DFT-PBEsol run on TlAlPAs [P-4m2, #115] finished: shear modulus (VRH average) = 31.17 GPa, isotropic Young's modulus in the Voigt–Reuss–Hill (VRH) scheme = 80.36 GPa, stiffness matrix element C11 = 114.5 GPa, stiffness matrix element C12 = 29.80 GPa, stiffness matrix element C13 = 49.09 GPa
PET-OMAD-S (machine-learned potential) run on Ba2AuO2Br [R-3m, #166] finished: shear modulus (VRH average) = 12.86 GPa, isotropic Young's modulus in the Voigt–Reuss–Hill (VRH) scheme = 35.13 GPa, stiffness matrix element C11 = 69.95 GPa, stiffness matrix element C12 = 42.02 GPa, stiffness matrix element C13 = 27.22 GPa, stiffness matrix element C33 = 63.47 GPa